Formula; System; Functional; Remark; Work function of the surface without the monolayer [eV]
bare (110)-oriented tungsten surface; ordered monolayer of the thiol C8H18S (R-SH → RS* + ½ H2, R = octyl), 4.72 molecules per square nanometre, with 1 in the computational cell; optB88-vdW on rev-vdW-DF2 geometries; "not checked against measurements; noisy by about 0.05 eV"; 5.07
bare Au(111); ordered monolayer of the carboxylic acid C9H18O2 (R-COOH → RCOO* + ½ H2, R = octyl), 4.58 molecules per nm², 1 per cell; optB88-vdW on rev-vdW-DF2 geometries; "not checked against measurements; noisy by about 0.05 eV; without the herringbone reconstruction"; 5.46